Q: What does r2SCAN give for the (110) face of vacancy-ordered double perovskite Rb₂PdBr₆ (film thickness 7.3 Å)?
A: The valence band maximum below the vacuum level is 6.8 eV.

Task: estimate the r2SCAN result for V_Zn× in BaZnGa (Pnma, #62) (24-atom supercell).
Answer: average nearest-neighbor outward relaxation at the defect site 0.230 Å and largest atomic shift in the host crystal 0.274 Å